Crystal; Symmetry; Method; Remark; Net moment [μB per atom]
MgBeB₂C; Pnma; GGA-PBE; -; 0.00
BaLaZn₂Sn₂; P3̄m1; r2SCAN meta-GGA; -; 0.00
KBa₂CuO₂Cl₃; P4/mmm; r2SCAN meta-GGA; -; 0.00
xenotime YPO4; I41/amd; HSE06 hybrid DFT; -; 0.00
Ra₂LaTaO₆; C2/m; r2SCANh; -; 0.00
Gd₂NiSi₃; C222₁; r2SCAN meta-GGA; -; 0.02
SrCo(TeO3)2; P21/c; r2SCAN+U; -; 0.00
SrSiH₈; P3̄1c; GGA-PBE; -; 0.00
SrHgPb; P6₃/mmc; r2SCAN meta-GGA; -; 0.00
KLi2Sb; R-3m; r2SCAN meta-GGA; -; 0.00
In₄SnTeBr₄; Imm2; HSEsol; -; 0.00
Ba₂PbV₂O₈; R3̄m; r2SCAN meta-GGA; -; 0.00
Co2MoGa; Fm-3m; r2SCAN meta-GGA; -; 0.75
MnSnO4; P21/c; r2SCAN+rVV10; -; 0.00
(C₆H₂O₂Cl₂)(Cl₂); P1̄; r2SCAN+D4; -; 0.00
WSe₄; C2/c; r2SCAN+rVV10; -; 0.00
MnNi₆BeTe; Amm2; r2SCAN+rVV10; the magnetic order is undecided; 0.70
Rb₂HfSe₃; Cmc2₁; GGA-PBE; -; 0.00
NaLi2MnP2; I-42d; r2SCAN meta-GGA; -; 0.67
SrGe₂; P6/mmm; r2SCAN meta-GGA; -; 0.00
Ta5Co3B; P63/mcm; GGA-PBE; -; 0.00
Pb₃SI₃Br; P2₁/m; GGA-PBE; -; 0.00
CrAlP₂; I4̄2d; r2SCAN meta-GGA; -; 0.75
CsAlF₃; I4mm; r2SCAN meta-GGA; -; 0.00